DFT results

1. adsorbed H atom on the Si-terminated (011) surface of IrSi (cell axes b < a < c) carrying 8.3 preadsorbed I per nm², 1.57 nm² cell: rev-vdW-DF2 shortest H-Ir distance (adsorbate H, surface Ir) 1.60 angstrom